Simulation summary

Q: What does GGA-PBEsol give for a neutral Ca vacancy in CaPtGa (space group P-6m2) (36-atom cell)?
A: The average DOS within approximately ±0.4 eV of the Fermi level is 0.566 states/eV per atom.

Q: What does GGA-PBEsol give for gold(II) sulfate (AuSO4) (space group I-4) (remark: doubtful: the average over energy may be far from the value at the Fermi level itself, and can even change the other way)?
A: The average DOS within approximately ±0.4 eV of the Fermi level is 0.422 states/eV per atom.

Task: estimate the TASK result for a neutral vacancy on the Ti sublattice (site 3 of 3) in HfN4Ti5 (space group P-1) (30-atom host supercell).
Answer: average DOS within approximately ±0.4 eV of the Fermi level 0.483 states/eV per atom

Task: estimate the MVS result for W substituting for Fe in Co2FeSi (space group Fm-3m) (1 in 8).
Answer: average DOS within approximately ±0.4 eV of the Fermi level 0.303 states/eV per atom, M_tot per cell 45.68 μ_B and maximum local spin moment 3.122 μ_B

Task: estimate the HSE06 hybrid DFT result for a neutral vacancy on the Si sublattice (next to 1 Pd, 6 Ru and 2 Zr) in PdRu3Si3Zr2 (space group Amm2) (36-atom host supercell).
Answer: average DOS within approximately ±0.4 eV of the Fermi level 0.369 states/eV per atom

Q: What does GGA-PBEsol give for a neutral Bi vacancy (site 2 of 2) in Sc4AsSbBi2 (space group P2/m) (32-atom cell)?
A: The average DOS within approximately ±0.4 eV of the Fermi level is 0.361 states/eV per atom.

Q: What does r2SCAN meta-GGA give for a neutral Sc vacancy (next to 6 N) in Sc3SnCN (space group P-3m1) (36-atom cell) (remark: doubtful)?
A: The average DOS within approximately ±0.4 eV of the Fermi level is 0.325 states/eV per atom.

Task: estimate the r2SCAN meta-GGA result for a neutral Al vacancy (next to 6 Al and 6 Nb) in Nb2MoAlC2 (space group P3m1) (48-atom cell).
Answer: average DOS within approximately ±0.4 eV of the Fermi level 0.426 states/eV per atom

Q: What does HSE06 hybrid DFT give for CaIrRu (space group Imma)?
A: The average DOS within approximately ±0.4 eV of the Fermi level is 0.685 states/eV per atom.

Q: What does HSE06 hybrid DFT give for Hf substituting for Ti in D019 Ti3In (space group P63/mmc) (1 in 18)?
A: The average DOS within approximately ±0.4 eV of the Fermi level is 0.666 states/eV per atom.

Q: What does GGA-PBEsol give for AuSiY (space group Pnma)?
A: The average DOS within approximately ±0.4 eV of the Fermi level is 0.417 states/eV per atom, the Hill shear modulus is 56.14 GPa, the modulus of elasticity (Hill average) is 144.6 GPa, the Poisson's ratio from the Hill-averaged bulk and shear moduli is 0.288, the v_L (polycrystal) is 4.552 km s⁻¹ and the speed of sound (shear waves, polycrystal) is 2.485 km s⁻¹.

Q: What does GGA-PBEsol give for neutral B at an interstitial site in FeMnO6Sr2 (space group P4/mmm) (40-atom host supercell)?
A: The average DOS within approximately ±0.4 eV of the Fermi level is 0.258 states/eV per atom, the spin polarization near the Fermi level is -16.12 %, the M_tot per cell is 25.09 μ_B and the maximum local spin moment is 2.772 μ_B.

Q: What does GGA-PBEsol give for Li3MnPt4Sn4 (space group P-43m) (remark: not the ground state)?
A: The average DOS within approximately ±0.4 eV of the Fermi level is 0.527 states/eV per atom, the spin polarization near the Fermi level is -15.73 %, the Hill shear modulus is 19.78 GPa, the modulus of elasticity (Hill average) is 55.45 GPa, the maximum zone-centre phonon frequency ω_max of the modelled cell is 330.7 cm-1 and the maximum local spin moment is 3.724 μ_B.

Q: What does GGA-PBEsol give for Zn substituting for Pd (13-fold site) in AlAu2Pd3 (space group Cmmm) (dopant: Zn, 5.56%)?
A: The average DOS within approximately ±0.4 eV of the Fermi level is 0.303 states/eV per atom.

Task: estimate the GGA-PBEsol result for a neutral Ru-on-Zr antisite in Zr2RuPd (space group P4/mmm) (32-atom cell).
Answer: average DOS within approximately ±0.4 eV of the Fermi level 0.747 states/eV per atom

Task: estimate the HSE12s result for Pb substituting for Al (11-fold site) in Pt2Al3 (space group P-3m1) (1 in 27).
Answer: average DOS within approximately ±0.4 eV of the Fermi level 0.159 states/eV per atom

Task: estimate the HSE12 result for Zn substituting for Al in AlRuZr (space group P31m) (1/9 substitution).
Answer: average DOS within approximately ±0.4 eV of the Fermi level 0.521 states/eV per atom

Q: What does r2SCAN meta-GGA give for Fe5MnNi3Pd (space group P4mm)?
A: The average DOS within approximately ±0.4 eV of the Fermi level is 0.657 states/eV per atom, the spin polarization near the Fermi level is -54.47 % and the maximum local spin moment is 3.575 μ_B.

Task: estimate the OFR2 result for Tl substituting for Sn in tetragonal tin monoxide (dopant: Tl, 25%).
Answer: average DOS within approximately ±0.4 eV of the Fermi level 0.170 states/eV per atom

Task: estimate the HISS result for neutral O at an interstitial site in Pd9Sb2Zr (space group P4/mmm) (24-atom host supercell).
Answer: average DOS within approximately ±0.4 eV of the Fermi level 0.311 states/eV per atom

Task: estimate the GGA-PBEsol result for YIn7P8 (space group Fmmm) (close pair).
Answer: average DOS within approximately ±0.4 eV of the Fermi level 0.431 states/eV per atom

Task: estimate the HSE06 hybrid DFT result for a neutral C interstitial in W2MoCrN4 (space group P-6m2) (32-atom cell) (remark: doubtful: the cells may be in different spin or electronic states, so their differences needn't come from the stated change).
Answer: average DOS within approximately ±0.4 eV of the Fermi level 0.334 states/eV per atom

Task: estimate the GGA-PBEsol result for Cu substituting for Au in Ba2AuZn3 (space group Fmmm) (1 in 4).
Answer: average DOS within approximately ±0.4 eV of the Fermi level 0.678 states/eV per atom

Task: estimate the r2SCAN meta-GGA result for GaMg3 (space group P-6m2) (remark: doubtful).
Answer: average DOS within approximately ±0.4 eV of the Fermi level 0.402 states/eV per atom

Q: What does HSE06 hybrid DFT give for Mo substituting for Bi in BiPd2Te3 (space group P-3m1) (1/6 substitution)?
A: The average DOS within approximately ±0.4 eV of the Fermi level is 0.403 states/eV per atom.

Q: What does GGA-PBEsol give for Ge2Mn6P (space group P-62m)?
A: The average DOS within approximately ±0.4 eV of the Fermi level is 0.844 states/eV per atom, the spin polarization near the Fermi level is 43.99 % and the maximum local spin moment is 2.631 μ_B.

Q: What does HSE06 hybrid DFT give for AuCu5Ga2 (space group I4/mmm)?
A: The average DOS within approximately ±0.4 eV of the Fermi level is 0.236 states/eV per atom.

Q: What does GGA-PBEsol give for a neutral Ir antisite on the Ni site in Ir9NiW2 (space group P4/mmm) (48-atom host supercell)?
A: The average DOS within approximately ±0.4 eV of the Fermi level is 0.746 states/eV per atom.

Task: estimate the r2SCAN meta-GGA result for a neutral vacancy on the W sublattice in Mo5NbW2 (space group I4/mmm) (32-atom host supercell).
Answer: average DOS within approximately ±0.4 eV of the Fermi level 0.582 states/eV per atom

Task: estimate the GGA-PBEsol result for a neutral vacancy on the Al sublattice in AlIrLa (space group Pnma) (24-atom host supercell).
Answer: average DOS within approximately ±0.4 eV of the Fermi level 0.618 states/eV per atom

Task: estimate the DFT-LDA result for a neutral Si antisite on the Ir site in IrRhSiZn (space group F-43m) (64-atom host supercell).
Answer: average DOS within approximately ±0.4 eV of the Fermi level 0.443 states/eV per atom

Q: What does HSE06 hybrid DFT give for Pt substituting for Cu in Cu3MgNi2 (space group C2/m) (1/18 substitution)?
A: The average DOS within approximately ±0.4 eV of the Fermi level is 0.418 states/eV per atom.